Computed values

r²SCAN on HSE06 geometries predicts that a Si vacancy adjacent to a C antisite on the Si site (VSi–CSi) in 4H-SiC (P6_3mc) (4H polytype, charge -1, spin 3/2, on the hexagonal site of Si and the quasi-cubic site of Si, about Cs symmetry, nucleus: C with 4 C at 1.57 to 1.69 Å, part of the defect, 1.57 Å from the atom with the most spin) (remark: in a test radical the isotropic part was over 25% off the all-electron value) has a carbon-13 contact hyperfine coupling of -9.42 MHz and a ¹³C anisotropic hyperfine parameter b (A∥ = a + 2b) of 0.35 MHz.